Computed values

r2SCAN meta-GGA gives a Ga vacancy near the interface of SiO2 on the polar faces of GaN (3.3 Å into the GaN from interface 1, the Ga face, (0001), of GaN against SiO2, at a site bonded to 4 N) (remark: one site in one model; a metastable level in HSE06; the defect moves or rebonds away from this site; a broken-symmetry spin state; the same calculation in HSE06 missed its lab check) an E_t − E_v (+2/+1), GaN of 0.16 eV.